Computed values

Task: estimate the r2SCAN+rVV10 result for a surface Rh atom (bonded to 9 Rh, and to Al of the adsorbate; level with the adsorbate-free surface's top heavy atom; one of 2 alike) beside the adsorbed product of the step AlCl3 → AlCl2* + Cl* on adsorbate-free Rh (111) facet (coverage 1.01 per nm²) (remark: the product may have lower forms).
Answer: shortest bond length Rh-Rh 2.62 Å, longest bond length Rh-Rh 2.76 Å and bond length Rh-Al (to the adsorbate) 2.44 Å